{"formula": "am-Al2O3 with a surface OH concentration of 7.2 per nm²", "case": "I atom (bonded to Ti; accepting an H bond from O; one of 3 alike) of intact adsorbed TiI4, coverage 0.90 per nm²", "xc": "r2SCAN+rVV10", "remark": "one small patch, and a learned potential made the glass; the surface is metastable, as it has a lower form; partly dissociated, with a bond stretched by over 18%; a bond of the surface opens", "bond length I-Ti [Å]": 2.64, "hydrogen-bond length from H to its acceptor (accepted from O) [Å]": 2.47, "height above the adsorbate-free surface's top heavy atom [Å]": 1.9}